crystal & space group & system & theory & remark & result \\
\hline
luzonite AlAs$_{4}$Ga$_{3}$ & P-43m & $\mathrm{Ge_{Al}}$, an ordered alloy & r²SCAN & - & unpaired electrons (charge +1) 0.0; unpaired electrons (charge 0) 1; local moment on the Ge atom (charge 0, in its PAW sphere) 0.12 μB \\
V_N defect in the interface region of Si$_{2}$N$_{2}$O on Si(001) & - & 2.4 Å into the amorphous Si2N2O from interface 1, at a site bonded to 3 Si & r²SCAN & one site in one model; a metastable level in HSE06; the same calculation in HSE06 missed its lab check & transition level above valence band of Si (0/-1) 0.58 eV \\
Ge-I & - & $\mathrm{Y_{Ge}}$, at the measured lattice, charge 0, spin 1/2, about C3v symmetry, nucleus: Ge with 4 Ge at 2.46 to 2.52 Å, 2.52 Å from the atom with the most spin, mean of 3 alike & r²SCAN on HSE06 geometries & this charge is never the stable one; probably depends on the cell's size; sensitive to the k-mesh; the isotropic part lacks core polarization & isotropic ⁷³Ge hyperfine coupling a -11.3 MHz; axial ⁷³Ge hyperfine coupling b (A∥ = a + 2b) -1.45 MHz \\
metathesis reaction SiCl(CH$_{3}$)$_{3}$ + GeH$_{4}$ → SiH(CH$_{3}$)$_{3}$ + GeH$_{3}$Cl in the gas phase & - & - & PW6B95-D3(BJ)//ωB97X-D3(BJ) & not checked against measurements & activation enthalpy at 298 K (from separated reactants, singlet path) 199.9 kJ/mol \\
a (001) superlattice of perovskite SrTiO3 and SrZrO3 & - & 2 and 2 cation planes in turn, stress-free, space group Pmc21 & GGA-PBEsol & not checked against measurements & calculated band gap 2.75 eV \\
β-Ga$_{2}$O$_{3}$ & - & $\mathrm{Be_{Ga}}$-$\mathrm{Hf_{Ga}}$ pair, charge +1, spin 1/2, on the Ga site with 4 O at a mean 1.84 Å and the Ga site with 6 O at a mean 2.00 Å, about C1 symmetry, nucleus: Hf with 6 O at 2.02 to 2.13 Å, part of the defect, 4.68 Å from the atom with the most spin & HSE & the isotropic part lacks core polarization & isotropic ¹⁷⁷Hf hyperfine coupling a 0.04 MHz; axial ¹⁷⁷Hf hyperfine coupling b (A∥ = a + 2b) 0.04 MHz \\
diamond cubic Si & - & $\mathrm{Se_{Si}}$-$\mathrm{Se_{Si}}$ pair, charge +1, spin 1/2, about D3d symmetry, nucleus: Si with 4 Si at 2.35 to 2.37 Å, 2.35 Å from the atom with the most spin, mean of 12 alike & HSE & probably depends on the cell's size; sensitive to the k-mesh; the isotropic part lacks core polarization & principal ²⁹Si hyperfine value (smallest in size) 2.88 MHz; principal ²⁹Si hyperfine value (middle in size) 3.57 MHz; principal ²⁹Si hyperfine value (largest in size) 4.06 MHz \\
amorphous HfSiO4 & - & reaction Hf-O + HBr → Hf-Br + H-O of one molecule with one Hf-O bond, at one 2.17 Å bond picked as typical, with the attacked Hf bonded to 6 O, and the leaving O to 3 Hf at angles of 104° and 121° to the bond & rev-vdW-DF2 on r²SCAN+rVV10 geometries & the same calculation in r2SCAN+rVV10 missed its lab check on reaction energies; a learned potential made the glass; other bonds change too; the search is unsure in glasses with a metal; the molecule falls apart with no barrier & reaction energy (from the free gas and the empty glass, negative if favourable) 0.68 eV \\
decomposition of CH$_{3}$CH$_{2}$I* into CH$_{2}$CH$_{2}$I* and H* over Ru(0001) with MeCp preadsorbed at 1.9 × 10¹⁴ cm⁻² & - & 1.59 nm² cell & RPBE//rev-vdW-DF2 & the saddle is mainly another motion than the bond's breaking; further bonds break past the saddle; the top lies below the separated reactants or products & activation barrier from the adsorbed reactant 0.16 eV \\
amorphous Si3N4 with 4.3 F and 4.3 NH per nm² & - & etch step (*N)SiF3 + Cl(g) → *N• + SiClF3(g) (Cl• breaking the last Si-N back bond, from the Si side; once the site has reacted with 2 HF), at a site where one Si atom starts bonded to F at 1.57, F at 1.58, F at 1.58, N at 1.67 Å, 1.16 nm² cell & rev-vdW-DF2//r²SCAN+rVV10 & not checked against measurements; its edge-sharing tetrahedra may be unusually reactive; one patch of a glass that a learned potential made; one site of one small amorphous model; the product is barely a minimum; the surface is metastable, as it has a lower form; without the halogen atom's spin-orbit coupling & reaction energy (from the separated reactants to the adsorbed products, before desorption) -0.15 eV \\
single Fe atom adsorbed on clean GaN(10-10) & - & - & transition-state theory on r²SCAN+rVV10 & this method missed its lab check on barriers; a lower site may have been missed; the adatom is metastable, as it's lower once it enters or rearranges the surface & rate per path of hopping in the second easiest direction (25 °C) 2.6e-12 s⁻¹; rate per path of hopping in the second easiest direction (100 °C) 2e-07 s⁻¹; rate per path of hopping in the second easiest direction (250 °C) 0.078 s⁻¹; rate per path of hopping in the second easiest direction (400 °C) 98 s⁻¹ \\
amorphous Hf2Si2O5N2 & - & reaction Hf-O + NH3 → Hf-NH2 + H-O of one molecule with one Hf-O bond, at one 2.24 Å bond picked for a low transition state, with the attacked Hf bonded to 6 O, and the leaving O to 1 Si and 2 Hf at angles of 98° and 142° to the bond & r²SCAN+rVV10 & barely checked against measurements; a learned potential made the glass; other bonds change too; probably about 0.2 eV too low, to judge by coupled cluster on molecules; the search is unsure in glasses with a metal; includes a lasting rearrangement of the glass & transition-state energy (relative to the free gas and the empty glass) -0.35 eV \\
isolated F atom on a suspended pristine bilayer of hexagonal SiO$_{2}$ & - & - & RPBE-D3(0) on r²SCAN+rVV10 geometries & barely checked against measurements & binding energy (at its deepest site, against the free atom, positive if bound) 1.09 eV; energy relative to ½ F2 (at its deepest site) -0.11 eV \\
In2O3 (Ia-3) with Ce on 3.12% of the In sites (9.5×10²⁰ cm⁻³) & - & periodic array of neutral dopants, site beside 6 O, at the undoped r2SCAN lattice, site symmetry 2, no spin-orbit coupling & r²SCAN & the same calculation in HSE06 missed its lab check; another form is close in energy, and other methods may prefer it; the mass is rough, as the band is strongly mixed; dopant states pin the Fermi level, so the carrier count is an estimate & optical effective mass of the electrons 0.375 m_e; unscreened plasma energy 1.26 eV \\
O interstitial near the amorphous HfO$_{2}$/amorphous InGa$_{3}$Zn$_{2}$O$_{8}$ interface & - & 0.4 Å into the amorphous InGa3Zn2O8 from interface 2, bonded to 1 Ga + 1 Hf + 1 O at charge 0, bonded to 1 Ga + 2 Hf + 1 Zn at charge -2 & HISS & one site in one model; a metastable level in HSE06; the same calculation in HSE06 missed its lab check & transition level above valence band of amorphous InGa3Zn2O8 (-1/-2) 2.10 eV \\
C replacing O, plus added F, near the interface of an amorphous HfO$_{2}$ layer on amorphous InGaZnO$_{4}$ & - & 0.9 Å into the amorphous InGaZnO4 from interface 1 & HSE & one site in one model & net spin moment (charge state +3) 0.00 μB \\